Calculated properties

Q: What does r²SCAN-D4//ωB97X-D3(BJ) give for GeCl4 + CH3CH2OH → GeCl3OCH2CH3 + HCl (gas-phase protonolysis) (remark: the same calculation in ωB97M-V missed its lab check on activation energies)?
A: The ΔH‡ (298 K, singlet path, vs. separated reactants) is 49.0 kJ/mol.

Task: estimate the PBE0-D3(BJ)//ωB97X-D3(BJ) result for the formation of Zn(CH3CH)(C2H5) and NH3 from Zn(C2H5)2 and NH2 via gas-phase abstraction (remark: the same calculation in ωB97M-V missed its lab check on activation energies).
Answer: enthalpy of activation at 298 K (doublet pathway, from separated reactants) 3.4 kJ/mol

Task: estimate the r²SCAN-D4//ωB97X-D3(BJ) result for SnH3(CH3) + SiH4 → SnH4 + SiH3CH3 (gas-phase ligand exchange) (remark: not checked against measurements).
Answer: ΔH‡ (298 K, singlet path, vs. separated reactants) 256.4 kJ/mol

Task: estimate the PBE0-D3(BJ)//ωB97X-D3(BJ) result for the gas-phase abstraction Pt(CH3)2(cod) + Br → Pt(CH2)(CH3)(cod) + HBr (cod: 1,5-cyclooctadiene) (remark: the same calculation in ωB97M-V missed its lab check on activation energies; the saddle lies below the separated products).
Answer: enthalpy of activation at 298 K (doublet pathway, from separated reactants) -4.1 kJ/mol

Q: What does PBE0-D3(BJ)//ωB97X-D3(BJ) give for the protolysis of Rh(EtCp)(CO)2 with HBr in the gas phase, yielding RhBr(CO)2 + EtCpH (EtCpH: 1-ethylcyclopentadiene) (remark: the same calculation in ωB97M-V missed its lab check on activation energies; the saddle lies below the separated products)?
A: The ΔH‡ (298 K, singlet path, vs. separated reactants) is 64.0 kJ/mol.

Q: What does r²SCAN-D4//ωB97X-D3(BJ) give for Al(C2H5)F2 + HF → AlF3 + C2H6 (gas-phase protonolysis) (remark: the same calculation in ωB97M-V missed its lab check on activation energies)?
A: The ΔH‡ (298 K, singlet path, vs. separated reactants) is -41.1 kJ/mol.

Task: estimate the CCSD(T)//ωB97X-D3(BJ) result for ZrCl4 + CH3SH → Zr(CH3S)Cl3 + HCl (gas-phase protonolysis) (remark: the same calculation in ωB97M-V missed its lab check on activation energies; its basis overbinds saddles with such heavy atoms, so the barrier is probably too low).
Answer: ΔH‡ (298 K, singlet path, vs. separated reactants) 59.0 kJ/mol

Q: What does PW6B95-D3(BJ)//ωB97X-D3(BJ) give for WO(OH)3Cl + H2O → WO(OH)4 + HCl (gas-phase protonolysis) (remark: the same calculation in ωB97M-V missed its lab check on activation energies; the saddle lies below the separated products)?
A: The ΔH‡ (298 K, singlet path, vs. separated reactants) is 4.4 kJ/mol.

Task: estimate the CCSD(T)//ωB97X-D3(BJ) result for CrO2Cl2 + SiH2Cl2 → CrH(O)2Cl + SiHCl3 (gas-phase ligand exchange) (remark: not checked against measurements; its basis overbinds saddles with such heavy atoms, so the barrier is probably too low).
Answer: ΔH‡ (298 K, singlet path, vs. separated reactants) 93.8 kJ/mol

Task: estimate the PW6B95-D3(BJ)//ωB97X-D3(BJ) (ωB97X-V for some structures) result for WHCl4 + SiH4 → WH2Cl3 + SiH3Cl (gas-phase ligand exchange) (remark: not checked against measurements; strong spin-orbit coupling is left out).
Answer: enthalpy of activation at 298 K (doublet pathway, from separated reactants) 34.2 kJ/mol

Q: What does PBE0-D3(BJ)//ωB97X-D3(BJ) give for the oxidative addition reaction IrCl3 + SiH2Cl2 → Ir(SiH2Cl)Cl4 in the gas phase (remark: the same calculation in ωB97M-V missed its lab check on activation energies; strong spin-orbit coupling is left out)?
A: The 298 K activation enthalpy for the triplet channel measured from the separated-reactant asymptote is -18.2 kJ/mol.

Q: What does PW6B95-D3(BJ)//ωB97X-D3(BJ) give for MoCl2F3 + HF → MoClF4 + HCl (gas-phase protonolysis) (remark: the same calculation in ωB97M-V missed its lab check on activation energies)?
A: The enthalpy of activation at 298 K (doublet pathway, from separated reactants) is 0.1 kJ/mol.

Task: estimate the ωB97M-V//ωB97X-D3(BJ) result for the bimolecular gas-phase abstraction step Br + SiH2I2 → SiHI2 + HBr (remark: this method missed its lab check on activation energies; the saddle lies below the separated products).
Answer: enthalpy of activation at 298 K (doublet pathway, from separated reactants) -0.4 kJ/mol

Q: What does CCSD(T)//ωB97X-D3(BJ) give for SiF4 + (CH3)3CNH2 → SiF3NHC(CH3)3 + HF (gas-phase protonolysis) (remark: the same calculation in ωB97M-V missed its lab check on activation energies)?
A: The ΔH‡ (298 K, singlet path, vs. separated reactants) is 103.6 kJ/mol.

Task: estimate the PW6B95-D3(BJ)//ωB97X-D3(BJ) result for the gas-phase ligand exchange Cu(acac)2 + Al(CH3)3 → Cu(acac)(CH3) + Al(acac)(CH3)2 (acac: acetylacetonate) (remark: not checked against measurements).
Answer: enthalpy of activation at 298 K (doublet pathway, from separated reactants) -13.6 kJ/mol

Task: estimate the r²SCAN-D4//ωB97X-D3(BJ) result for the protolytic ligand substitution of Ga(CH3)3(g) with CH3C(O)OH(g) that produces Ga(CH3C(O)O)(CH3)2(g) and releases CH4(g) (remark: the same calculation in ωB97M-V missed its lab check on activation energies).
Answer: ΔH‡ (298 K, singlet path, vs. separated reactants) -52.2 kJ/mol